First-principles data

Formula; Case; Method; Remark; Result
gaseous GaBr3(C2H4); name: tribromo(ethylene)gallium; ωB97M-V//ωB97X-D3(BJ); -; "C 2p share of the extra electron's orbital in the relaxed anion 78 %; Br 4p share of the extra electron's orbital in the relaxed anion 8 %; Ga 4s share of the extra electron's orbital in the relaxed anion 5 %; root-mean-square radius of the extra electron's orbital in the relaxed anion 1.9 Å"
gaseous Cr(acac)2; name: bis(acetylacetonato)chromium; ωB97M-V//ωB97X-D3(BJ); spin-contaminated; "C 2p share of the extra electron's orbital in the relaxed anion 62 %; O 2p share of the extra electron's orbital in the relaxed anion 17 %; H 1s share of the extra electron's orbital in the relaxed anion 9 %; Cr 3d share of the extra electron's orbital in the relaxed anion 7 %; share of the extra electron's orbital in the relaxed anion that lies outside the free atoms' occupied shells 5 %; root-mean-square radius of the extra electron's orbital in the relaxed anion 2.2 Å"
gaseous HfF4(C2H4); name: (ethylene)tetrafluorohafnium; ωB97M-V//ωB97X-D3(BJ); -; "C 2p share of the extra electron's orbital in the relaxed anion 72 %; Hf 5d share of the extra electron's orbital in the relaxed anion 15 %; F 2p share of the extra electron's orbital in the relaxed anion 4 %; share of the extra electron's orbital in the relaxed anion that lies outside the free atoms' occupied shells 5 %; root-mean-square radius of the extra electron's orbital in the relaxed anion 1.7 Å"
gaseous FeF(CO)2; name: dicarbonylfluoroiron; ωB97M-V//ωB97X-D3(BJ); spin-contaminated; "C 2p share of the extra electron's orbital in the relaxed anion 37 %; Fe 3d share of the extra electron's orbital in the relaxed anion 37 %; O 2p share of the extra electron's orbital in the relaxed anion 20 %; share of the extra electron's orbital in the relaxed anion that lies outside the free atoms' occupied shells 5 %; root-mean-square radius of the extra electron's orbital in the relaxed anion 1.7 Å"
gaseous Fe(CO)2; name: dicarbonyliron; ωB97M-V//ωB97X-D3(BJ); "a ground state's spin is unsure; spin-contaminated"; "C 2p share of the extra electron's orbital in the relaxed anion 64 %; O 2p share of the extra electron's orbital in the relaxed anion 22 %; share of the extra electron's orbital in the relaxed anion that lies outside the free atoms' occupied shells 14 %; root-mean-square radius of the extra electron's orbital in the relaxed anion 2.4 Å"
gaseous 2-C4F6; name: hexafluoro-2-butyne; ωB97M-V//ωB97X-D3(BJ); -; "C 2p share of the extra electron's orbital in the relaxed anion 70 %; C 2s share of the extra electron's orbital in the relaxed anion 14 %; F 2p share of the extra electron's orbital in the relaxed anion 5 %; share of the extra electron's orbital in the relaxed anion that lies outside the free atoms' occupied shells 10 %; root-mean-square radius of the extra electron's orbital in the relaxed anion 1.7 Å"
gaseous Zr(OMe)4(CO); name: carbonyltetramethoxozirconium; ωB97M-V//ωB97X-D3(BJ); -; "C 2p share of the extra electron's orbital in the relaxed anion 50 %; O 2p share of the extra electron's orbital in the relaxed anion 27 %; Zr 4d share of the extra electron's orbital in the relaxed anion 17 %; share of the extra electron's orbital in the relaxed anion that lies outside the free atoms' occupied shells 4 %; root-mean-square radius of the extra electron's orbital in the relaxed anion 1.7 Å"
gaseous GeH2(py); name: dihydrido(pyridine)germanium; ωB97M-V//ωB97X-D3(BJ); -; "C 2p share of the extra electron's orbital in the relaxed anion 72 %; N 2p share of the extra electron's orbital in the relaxed anion 24 %; root-mean-square radius of the extra electron's orbital in the relaxed anion 2.0 Å"
gaseous C2HF; name: fluoroacetylene; ωB97M-V//ωB97X-D3(BJ); the ion is at best metastable; "C 2p share of the extra electron's orbital in the relaxed anion 62 %; C 2s share of the extra electron's orbital in the relaxed anion 18 %; F 2p share of the extra electron's orbital in the relaxed anion 7 %; share of the extra electron's orbital in the relaxed anion that lies outside the free atoms' occupied shells 13 %; root-mean-square radius of the extra electron's orbital in the relaxed anion 1.8 Å"
gaseous GeMe3(NCO); name: (isocyanato)trimethylgermane; ωB97M-V//ωB97X-D3(BJ); the ion is at best metastable; "C 2p share of the extra electron's orbital in the relaxed anion 27 %; N 2p share of the extra electron's orbital in the relaxed anion 21 %; O 2p share of the extra electron's orbital in the relaxed anion 20 %; C 2s share of the extra electron's orbital in the relaxed anion 14 %; share of the extra electron's orbital in the relaxed anion that lies outside the free atoms' occupied shells 15 %; root-mean-square radius of the extra electron's orbital in the relaxed anion 1.8 Å"
gaseous CF; name: carbon monofluoride; ωB97M-V//ωB97X-D3(BJ); -; "C 2p share of the extra electron's orbital in the relaxed anion 89 %; F 2p share of the extra electron's orbital in the relaxed anion 10 %; root-mean-square radius of the extra electron's orbital in the relaxed anion 1.4 Å"
gaseous AlMe2(acac); name: (acetylacetonato)dimethylaluminium; ωB97M-V//ωB97X-D3(BJ); -; "C 2p share of the extra electron's orbital in the relaxed anion 65 %; O 2p share of the extra electron's orbital in the relaxed anion 21 %; H 1s share of the extra electron's orbital in the relaxed anion 9 %; share of the extra electron's orbital in the relaxed anion that lies outside the free atoms' occupied shells 5 %; root-mean-square radius of the extra electron's orbital in the relaxed anion 2.1 Å"
gaseous ZrCl4(C2H4); name: tetrachloro(ethylene)zirconium; ωB97M-V//ωB97X-D3(BJ); -; "C 2p share of the extra electron's orbital in the relaxed anion 51 %; Zr 4d share of the extra electron's orbital in the relaxed anion 29 %; Cl 3p share of the extra electron's orbital in the relaxed anion 12 %; share of the extra electron's orbital in the relaxed anion that lies outside the free atoms' occupied shells 5 %; root-mean-square radius of the extra electron's orbital in the relaxed anion 2.0 Å"
gaseous Ni(C2Me2)(CO)2; name: (2-butyne)dicarbonylnickel; ωB97M-V//ωB97X-D3(BJ); "more diffuse functions might bind the anion more; the ion is at best metastable"; "C 2p share of the extra electron's orbital in the relaxed anion 60 %; O 2p share of the extra electron's orbital in the relaxed anion 19 %; Ni 3d share of the extra electron's orbital in the relaxed anion 7 %; share of the extra electron's orbital in the relaxed anion that lies outside the free atoms' occupied shells 12 %; root-mean-square radius of the extra electron's orbital in the relaxed anion 2.3 Å"
gaseous Mo(CO)4(N2); name: tetracarbonyl(dinitrogen)molybdenum; ωB97M-V//ωB97X-D3(BJ); -; "C 2p share of the extra electron's orbital in the relaxed anion 35 %; Mo 4d share of the extra electron's orbital in the relaxed anion 22 %; O 2p share of the extra electron's orbital in the relaxed anion 13 %; N 2p share of the extra electron's orbital in the relaxed anion 12 %; Mo 5s share of the extra electron's orbital in the relaxed anion 5 %; share of the extra electron's orbital in the relaxed anion that lies outside the free atoms' occupied shells 8 %"